* a bilayer of SnSSe (Se-Sn-S from the bottom) on ZrS2 in AbC AcB stacking, sites lettered from the bottom, anions in capitals, strained to a common lattice: HSE06 on r²SCAN+rVV10 geometries (remark: not checked against measurements) valence band maximum relative to the vacuum above (at Γ) -6.818 eV, share of the valence band maximum on layer 1 from the bottom 1 %, share of the valence band maximum on layer 2 from the bottom 99 %, conduction band minimum relative to the vacuum above (at M) -5.336 eV, share of the conduction band minimum on layer 1 from the bottom 99 %, share of the conduction band minimum on layer 2 from the bottom 1 %
* Ge(100)-(2×1) with H-saturated dimers (1 H on each dimer Ge), recoil ejection of H from the surface, velocity given to the outermost H atom at 50° from the outward normal, random unshadowed azimuth, 1 H-Ge bond to the surface, 1.28 nm² cell, T = 0 K: r²SCAN molecular dynamics (remark: this method missed its lab check on differences between elements' cohesive energies; a weaker kick sends it skimming sideways, and might free it in the end) threshold recoil energy 3.72 eV, ratio of the threshold recoil energy to the frozen-atom removal energy 1.18
* GaP (F-43m) with Ge on 6.25% of the Ga sites (1.5×10²¹ cm⁻³), periodic array of neutral dopants, at the undoped r2SCAN lattice, no spin-orbit coupling: LAK on r²SCAN geometries (remark: not checked against measurements; its carriers are neither clearly free nor bound) calculated mean energy of the majority-spin impurity band in the gap (above the valence band edge) 2.19 eV, calculated bottom of the majority-spin impurity band in the gap (above the valence band edge) 1.74 eV, calculated top of the majority-spin impurity band in the gap (above the valence band edge) 2.34 eV, filling of the majority-spin impurity band in the gap 80 %, share on Ge of the majority-spin impurity band in the gap 25 %, share on Ge's neighbors of the majority-spin impurity band in the gap 37 %
* gaseous TeCl(NHMe), name: chloro(methylamido)tellurium: G0W0@ωB97X-D3(BJ)//ωB97X-D3(BJ) (remark: not checked against measurements) binding energy of occupied level 2 (counted from the highest, with levels of like energy grouped) 10.0 eV, binding energy of occupied level 3 (counted from the highest, with levels of like energy grouped) 11.3 eV, binding energy of occupied level 4 (counted from the highest, with levels of like energy grouped) 11.8 eV, binding energy of occupied level 5 (counted from the highest, with levels of like energy grouped) 12.3 eV, binding energy of occupied level 6 (counted from the highest, with levels of like energy grouped) 13.5 eV, binding energy of occupied level 7 (counted from the highest, with levels of like energy grouped) 14.8 eV
* beta-Ga2O3 (space group C2/m), P on O's site, on the O site with 4 Ga neighbours at a mean 2.01 Å, and after taking an electron on the O site with 3 Ga neighbours at a mean 1.87 Å, net spin 0 μB at charge +7 and 1 μB at charge +6: r²SCAN (remark: it has rearranged away from the named sites; the same atoms are lower as another defect; one charge is never the lowest (negative U); an unsure charge correction; one vibration describes it poorly; the host also self-traps holes; from an extrapolated curve; such barriers missed their lab check, and real ones can be far lower) Marcus capture barrier (hole capture at charge +6) 0.32 eV
* reaction Al(N(CH3)2)3* → Al(N(CH3)2)2* + N(CH3)2* on Al-terminated θ-CuAl2(001) precovered with 8.2 Cl per nm², 1.83 nm² surface supercell: rev-vdW-DF2 (remark: this method missed its lab check on clean surfaces' barriers; the surface itself rearranges; the layer rearranges into a higher form than its reference, and a lower one may exist; getting through the layer probably has a higher barrier; only an estimate, as no saddle converged) activation barrier from the adsorbed reactant 1.22 eV, energy of the transition state relative to the gas-phase reactant 0.50 eV
* amorphous SiO2 surface model (OH coverage = 4.1 nm⁻²), band of the rock of CH3 bonded to Si (the highest in wavenumber of 3 such; 2 modes per cell) at the reacting site after the step O-H* + SiMe3(NC4H8) → O-SiMe2(NC4H8)* + CH4, 1.5 nm² supercell: r²SCAN+rVV10 (remark: such values missed their lab check in r2SCAN+rVV10; one small patch, and a learned potential made the glass; the product may have lower forms) harmonic wavenumber of the band's lowest mode 825 cm-1, harmonic wavenumber of the band's highest mode 852 cm-1
* amorphous InGaZnO4 surface model (OH coverage = 6.9 nm⁻²), band of the Zn-O stretch of O bonded to two Ga and two Zn (mixed with the Zn-C stretch of CH2 bonded to C and Zn; one mode per cell) at the reacting site after the step O-H* + ZnEt2 → O-ZnEt* + C2H6, 1.2 nm² supercell: rev-vdW-DF2 (remark: one small patch, and a learned potential made the glass; the product may have lower forms) mean length of the stretching bonds 1.939 Å